Computed values

formula & symmetry & system & functional & volume [Å³ per atom] \\
\hline
Zn₅Te₂SSe₂ & P1 & P1 atomic arrangement with 61% mixed pairs & HSE06 hybrid DFT & 24.6 \\
CaTiCl₅ & C2/c & - & MACE-MPA-0 (machine-learned potential) & 27.1 \\
TaTiN & P4/nmm & - & OFR2 & 12.5 \\
Ti4AlC2S & P-6m2 & - & PET-OMAD-S (machine-learned potential) & 12.9 \\
Hf2ZrN & Cmmm & - & MS1 & 17.4 \\
Pd5Ag4 & I4/mmm & - & DFT (PBEsol) & 15.4 \\
Ni₃AgInBi & P-6m2 & - & DFT-LDA & 15.4 \\
TiSi₃O₈ & P2/m & - & DFT (PBEsol) & 8.6 \\